TM gives Ru2Ni [P-3m1] (+2.4% biaxial strain in the (0001) plane) a calculated band gap of 0.00 eV. GW (G0W0 from PBEsol) gives cesium rubidium cadmium phosphide (CsRbCd$_2$P$_2$) [#99] a calculated band gap of 1.03 eV. HISS gives Cd3 S2 Se2 Sn1 [#160] (remark: doubtful) a calculated band gap of 0.45 eV. hybrid DFT (HSE06) gives titanium manganese rhodium germanide (TiMnRhGe) [#216] (biaxially strained by +0.8% in the (001) plane) a calculated band gap of 0.96 eV. LDA (VWN) gives potassium indium sulfide (KInS) [#11] a calculated band gap of 0.88 eV. HSE12s gives Ge1 N4 Si1 Zn2 [#7] a calculated band gap of 4.41 eV. hybrid DFT (HSE06) predicts that sodium iridium fluoride (NaIrF$_6$) [#148] (-1.5% [1$\bar{1}$00] uniaxial strain) has a calculated band gap of 1.82 eV. DFT (r2SCAN) predicts that cadmium mercury zinc telluride (CdHg$_2$ZnTe$_4$) [#115] (+2% biaxial (110) strain at constant perpendicular cell length) has a calculated band gap of 0.20 eV. HSE12s gives Hf2B [R-3m] a calculated band gap of 0.00 eV. DD-RSH-CAM gives anatase-type ZrO$_2$ [#141] (at 4 GPa) a calculated band gap of 6.97 eV. When ZrO2 (phase not stated) is measured, the band gap is 5.8 eV (gate oxide). HISS gives TaPt2Se5Te [Cm] a calculated band gap of 0.00 eV. DFT (r2SCAN) gives V$_2$FePd$_5$ intermetallic [#139] (fixed Co$_2$FePd$_5$ cell) a calculated band gap of 0.00 eV. DFT (LDA) predicts that Hg4 S1 Se2 Te1 [#123] has a calculated band gap of 0.00 eV. hybrid DFT (HSE06) predicts that Cd3 S2 Te1 [#5] has a calculated band gap of 1.38 eV. WC gives ZnInGaSe4 [I-4] a calculated band gap of 0.94 eV. TASK gives Cl1 Li1 Se1 Zn1 [#160] a calculated band gap of 3.77 eV. HISS predicts that wurtzite-derived Zn$_3$MoN$_4$ has a calculated band gap of 4.00 eV. DFT (PBEsol) gives Hf3Ru2Cu [P4/mmm] a calculated band gap of 0.00 eV. M11 gives Br2 Cl4 Cs2 Hf1 [#12] (biaxially strained by +3% in the (100) plane) a calculated band gap of 10.19 eV. hybrid DFT (HSE06) gives InNi2Sn [P4/mmm] a calculated band gap of 0.00 eV. hybrid DFT (HSE06) predicts that C3 Si3 Sn2 [#160] has a calculated band gap of 0.00 eV. HISS predicts that Ge1 Se2 [#186] (remark: doubtful) has a calculated band gap of 0.40 eV. As measured, Ge1 Se2 (amorphous) has an optical gap of 2.2 eV (optical absorption). DFT (r2SCAN) predicts that barium nickel oxide (BaNi$_3$O$_4$) [#65] (remark: doubtful: the run may have ended in a false, metastable or unconverged electronic or spin state) has a calculated band gap of 0.00 eV. HSE06+D3(BJ) gives S4 Se2 Ti2 Zr1 [#156] (biaxially strained by -1% in the (0001) plane) (remark: doubtful) a calculated band gap of 0.33 eV.